Computed values

r²SCAN+rVV10 predicts that an α-In2Se3-type monolayer of AlInSSe2 (Se-Al-S-In-Se from the bottom) (the polar form is the one with its fourfold metal below, uniform polarization reversal at fixed lattice, starting with the fourfold metal below and sixfold above, s is the path length over all atoms) (remark: not checked against measurements) has an electrostatic potential difference Δφ at reaction coordinate s = 0.33 Å, vacuum above minus below of -1.60 V, an electrostatic potential difference Δφ at reaction coordinate s = 0.66 Å, vacuum above minus below of -1.50 V, an electrostatic potential difference Δφ at reaction coordinate s = 0.99 Å, vacuum above minus below of -1.37 V, an electrostatic potential difference Δφ at reaction coordinate s = 1.33 Å, vacuum above minus below of -1.18 V, an electrostatic potential difference Δφ at reaction coordinate s = 1.75 Å, vacuum above minus below of -0.82 V and an electrostatic potential difference Δφ at reaction coordinate s = 2.1 Å, vacuum above minus below of -0.44 V.